Q: What does DFT (r2SCAN) give for orthorhombic NiThSe$_3$ (space group No. 62)?
A: The ΔH$_f$ is -1.35 eV/atom.

Q: What does DFT (r2SCAN) give for KAuTe (space group R3m)?
A: The ΔH$_f$ is -0.71 eV/atom.

Task: estimate the DFT (r2SCAN) result for tetragonal MgRh$_2$H$_5$ (space group No. 123).
Answer: ΔH$_f$ -0.20 eV/atom

Q: What does r2SCAN+rVV10 give for hexagonal cesium dithionate (Cs$_2$S$_2$O$_6$) (space group No. 186)?
A: The ΔH$_f$ is -1.83 eV/atom.

Q: What does DFT (r2SCAN) give for cubic ScMnCoRh (space group No. 216)?
A: The ΔH$_f$ is -0.47 eV/atom.

Q: What does hybrid DFT (HSE06) give for orthorhombic BaAu$_2$O$_4$ (space group No. 65)?
A: The ΔH$_f$ is -0.95 eV/atom.

Q: What does r2SCAN+rVV10 give for tetragonal BaAl$_2$Si$_2$ (space group No. 139)?
A: The ΔH$_f$ is -0.37 eV/atom.

Q: What does DFT (r2SCAN) give for CsLuF4 (space group C2221)?
A: The ΔH$_f$ is -3.90 eV/atom.

Q: What does DFT (r2SCAN) give for monoclinic LiLaP$_2$ (space group No. 11)?
A: The ΔH$_f$ is -1.22 eV/atom.

Task: estimate the DFT (r2SCAN) result for triclinic Mg$_3$Fe$_9$Cr$_4$O$_{24}$ (space group No. 1).
Answer: ΔH$_f$ -2.00 eV/atom

Q: What does DFT (r2SCAN) give for TiRuSi (space group Ima2)?
A: The ΔH$_f$ is -0.92 eV/atom.

Q: What does DFT (r2SCAN) give for orthorhombic Lu$_3$OsC$_4$ (space group No. 71)?
A: The ΔH$_f$ is -0.43 eV/atom.

Task: estimate the DFT-PBE result for rhombohedral PdTiF$_6$ (space group No. 148).
Answer: ΔH$_f$ -2.53 eV/atom

Task: estimate the r2SCAN+U result for monoclinic ZnCoTe$_2$O$_6$ (space group No. 4).
Answer: ΔH$_f$ -1.30 eV/atom

Q: What does DFT (r2SCAN) give for rhombohedral rhodium oxyhydroxide (RhO(OH)) (space group No. 160) (no spin)?
A: The ΔH$_f$ is -0.97 eV/atom.

Task: estimate the DFT (r2SCAN) result for orthorhombic TlTaS$_3$ (space group No. 33).
Answer: ΔH$_f$ -0.93 eV/atom